Within r2SCAN+rVV10, Pd2SiGeS8 (space group P-1) (remark: doubtful: it includes the strain energy of another functional's geometry) is found to have an energy of mixing from PdSiS4 and PdGeS4 in the C2/m structure of 1.663 meV/atom.